DFT results

| Formula | Symmetry | System | Theory | Remark | Substitutional energy [eV] |
|---|---|---|---|---|---|
| La2Zn6Ge3 | P-62m | Al substituting for Zn (7-fold site), 1 in 18 | DFT (PBEsol) | - | 0.17 |
| In2GaAlAs4 | I-42m, tetragonal | Sn atom occupying a Ga lattice site (Sn_Ga), 1/5 substitution | r2SCAN+rVV10 | doubtful | 1.24 |